Computed values

## Ni₈As (space group I4/mmm)
DFT (r2SCAN) results
magnetic moment per atom: 0.45 μ_B/atom

## Zn₂HgMgS₄ (space group I4̄2m)
hybrid DFT (HSE06) results
hole Fermi surface complexity factor (HSE06): 1.7
minimum effective mass of holes over all directions at the HSE06 level: 0.85 m_0
maximum effective mass of holes over all directions with the HSE06 hybrid functional: 1.11 m_0
minimum vertical separation between the two highest valence bands near the VBM (HSE06): 0.03 eV
assured HSE06 complexity factor for holes: 1.7
assured hole density-of-states effective mass (HSE06): 1.33 m_0

## CoGe₂ (space group Cmce), (311) facet, ISPIN = 1
DFT (r2SCAN) results
surface energy γ: 1.22 J m-2

## Ca₂₀Ge₉Si₃O₄₄ (space group P1), (010) facet
DFT (r2SCAN) results
surface energy γ: 0.86 J m-2